{"compound": "HfZr2Ni4Ge2Si2", "space_group": "Immm, no. 71", "method": "vdW-DF-C09", "remark": "doubtful: it includes the strain energy of another functional's geometry", "mixing energy relative to Zr3Ni4Ge2Si2 and Hf3Ni4Ge2Si2 in the Immm structure [meV per atom]": 11.89}